DFT results

Compound, Space group, System, Theory, Remark, Result
Sc2CuSe4, I41/amd, "Se-site Br, site fraction 1/16", r2SCAN, -, substitution energy -1.19 eV
Bi2STeI2, -, "I-site Br (site 2 of 2) in a sheet, site fraction 1/12", vdW-DF-cx, doubtful: it includes the strain energy of another functional's geometry, substitution energy -0.25 eV
Re2SSe2Te, P-1, -, LAK, doubtful: it includes the strain energy of another functional's geometry, E_f -0.35 eV atom⁻¹
Sc5HfZn6, Cmmm, "(010) face, 7.0 Å slab", HSE06, doubtful: it includes the strain energy of another functional's geometry, specific surface energy 1.46 J/m^2
La3Ag3In, P-1, -, PBEsol, doubtful: it relaxed to a cell whose proportions differ from the given one's by over 8%, E_f -0.28 eV atom⁻¹
BaSr4Ca8, C2/m, "(100) surface, 12.6 Å film", PBEsol, -, specific surface energy 0.53 J/m^2
RuNi2Cu2, R-3m, "(10-11) surface, 8.8 Å film", r2SCAN, -, density of states within about 0.2 eV of the Fermi energy 1.100 states/eV per atom
Sc2ZrZn, P4/mmm, "(110) face, 9.0 Å slab", optB88-vdW, -, density of states within about 0.2 eV of the Fermi energy 1.069 states/eV per atom
MnRuCoSn, F-43m, -, N12, doubtful: it includes the strain energy of another functional's geometry, E_f -0.18 eV atom⁻¹
scheelite-type BaWO4, I41/a, "Bi substituting for W, 1 in 4", r2SCAN, doubtful, substitution energy 9.49 eV
Tl2ReCl2Br4, C2/m, "(110) face, 11.5 Å slab", r²SCAN+rVV10, not the ground state, net magnetization 0.33 μB/atom
Sr2AuN, R-3m, "(11-20) face, 3.8 Å slab", vdW-DF2, -, electron affinity χ 2.60 eV